Calculated properties

formula; space group; method; remark; result
AcMnO2S; Cmcm; r2SCAN; -; ⟨μ_spin(Mn)⟩ including induced moments 4 Bohr magnetons
K3CdNi2F9; P-3m1; r²SCAN+U; -; ⟨μ_spin(Ni)⟩ including induced moments 2 Bohr magnetons
ScZrAl2; Pmma; r2SCAN; -; ⟨μ_spin(Sc)⟩ including induced moments 0.25 Bohr magnetons
Ba2Fe2P2N; C2/m; r2SCAN; -; ⟨μ_spin(Fe)⟩ including induced moments 3.32 Bohr magnetons
AgMg3(CO3)4; C2; r2SCAN; -; ⟨μ_spin(Ag)⟩ including induced moments 1 Bohr magnetons
Cs3Co2Br8; R-3m; r2SCAN; -; ⟨μ_spin(Co)⟩ including induced moments 3.49 Bohr magnetons
HfFeCoB2; I-4m2; r2SCAN; -; "⟨μ_spin(Fe)⟩ including induced moments 2.24 Bohr magnetons; ⟨μ_spin(Co)⟩ including induced moments 0.86 Bohr magnetons"
CuRhAsO6; Cc; r²SCAN+U; Some of its fitted couplings may be false, so none of these values can be relied on; "⟨μ_spin(Cu)⟩ including induced moments 1.6 Bohr magnetons; ⟨μ_spin(Rh)⟩ including induced moments 1.4 Bohr magnetons"
Ti6RhZn; Pm-3; r2SCAN; -; ⟨μ_spin(Ti)⟩ including induced moments 0.63 Bohr magnetons
C4H8CuN2O6; P21/c; r²SCAN+U+rVV10; -; ⟨μ_spin(Cu)⟩ including induced moments 1 Bohr magnetons
RbHg2MnCl8; P-1; r²SCAN+U+rVV10; -; ⟨μ_spin(Mn)⟩ including induced moments 4 Bohr magnetons
Ta2CoP; P21/m; r2SCAN; -; ⟨μ_spin(Co)⟩ including induced moments 0.45 Bohr magnetons
BaCoPaO5; C2/c; r²SCAN+U; -; ⟨μ_spin(Co)⟩ including induced moments 4 Bohr magnetons
Cu6IrO8Cl; Fm-3m; r2SCAN; -; ⟨μ_spin(Cu)⟩ including induced moments 0.79 Bohr magnetons
LiCo(SO4)(OH); P21/c; r²SCAN+U; -; ⟨μ_spin(Co)⟩ including induced moments 3 Bohr magnetons
BaCo(CO3)2; P-1; r²SCAN+U; -; ⟨μ_spin(Co)⟩ including induced moments 3 Bohr magnetons
CsMoO(P2O7); P21/c; r²SCAN+U; -; ⟨μ_spin(Mo)⟩ including induced moments 1 Bohr magnetons
hexagonal Gd2O2S; P-3m1; r2SCAN; -; ⟨μ_spin(Gd)⟩ including induced moments 7 Bohr magnetons
BaAgCrSe3; P21/m; r2SCAN; -; ⟨μ_spin(Cr)⟩ including induced moments 3 Bohr magnetons
MnIBr4; C2/c; r2SCAN; -; ⟨μ_spin(Mn)⟩ including induced moments 3.99 Bohr magnetons
NiGeTaO6; P42nm; r2SCAN; -; ⟨μ_spin(Ni)⟩ including induced moments 1 Bohr magnetons
LaAg2F8; I422; r2SCAN; -; ⟨μ_spin(Ag)⟩ including induced moments 0.50 Bohr magnetons
Ba2InHfO6; Fm-3m; r2SCAN; -; ⟨μ_spin(O)⟩ including induced moments 0.17 Bohr magnetons
Ag2NiCl6; Pnnm; r2SCAN; -; ⟨μ_spin(Ni)⟩ including induced moments 1.76 Bohr magnetons
InCrF3; C2/m; r²SCAN+U+rVV10; -; ⟨μ_spin(Cr)⟩ including induced moments 4 Bohr magnetons
EuAl2Ge2; P-3m1; r²SCAN+U; -; ⟨μ_spin(Eu)⟩ including induced moments 7 Bohr magnetons
C28H20CoN8O12; C2; r²SCAN+rVV10; -; ⟨μ_spin(Co)⟩ including induced moments 3 Bohr magnetons
LaYCo2Si2; P4mm; r2SCAN; With all its spins parallel, the crystal lies 1.5 meV per spin above this order in r2SCAN, which is far less than in the model. So its spins don't follow the model, and none of these values can be relied on; ⟨μ_spin(Co)⟩ including induced moments 0.55 Bohr magnetons
AgMnInCl6; P42nm; r²SCAN+U; -; ⟨μ_spin(Mn)⟩ including induced moments 5 Bohr magnetons
GaCrTe3; P21/m; r²SCAN+rVV10; -; ⟨μ_spin(Cr)⟩ including induced moments 3 Bohr magnetons
GaVO2; C2/m; r2SCAN; -; ⟨μ_spin(V)⟩ including induced moments 1.77 Bohr magnetons
LiPr2IrO6; P21/c; r2SCAN; -; ⟨μ_spin(Ir)⟩ including induced moments 2 Bohr magnetons